DFT results

## Rh_6 cluster adsorbed on Cu(111), lowest-energy structure found, unreacted with the surface
r2SCAN+rVV10 results
remark: this method missed its lab check
energy gain per atom on clustering of isolated adatoms (positive if clustering is favourable): 1.15 eV
E_f/atom, referenced to the bulk metal: 1.17 eV
mean adsorption energy per atom relative to free atoms (positive = exothermic): 4.62 eV
energy to split into supported clusters of 4 and 2 atoms: 1.79 eV
energy to split into supported clusters of 3 and 3 atoms: 2.09 eV